tetragonal MnCu2NiTe4 (space group No. 111) by BEEF-vdW -> calculated E_gap 0.00 eV
orthorhombic MgSiO3 (space group No. 61) by DSH -> calculated E_gap 8.79 eV [experimental value: band gap = 8.8 eV (enstatite, 300 K, normal-incidence specular reflectance)]